Simulation summary

a-InGaZnO4 (low density, 5.53 g/cc), Zn atom (bonded to 4 O; 3.11 Å from the defect) at an O vacancy (charge 0; the missing O was bonded to 1 In, 1 Ga and 1 Zn; nearest metals Ga at 1.6 Å, In at 1.8 Å, Zn at 1.9 Å, Zn at 3.1 Å and Zn at 3.1 Å); r²SCAN (remark: such values missed their lab check; a learned potential made the glass; includes a lasting rearrangement of the glass); C_Q(⁶⁷Zn) -17.1 MHz; quadrupolar asymmetry parameter ηQ 0.21